First-principles data

| crystal | space group | case | method | energy of substitution [eV] |
|---|---|---|---|---|
| In3Al2As5 | I-4m2 | Ge substituting for In (site 2 of 2), 1 in 9 | SevenNet-l3i5+D3(BJ) (machine-learned potential) | 0.61 |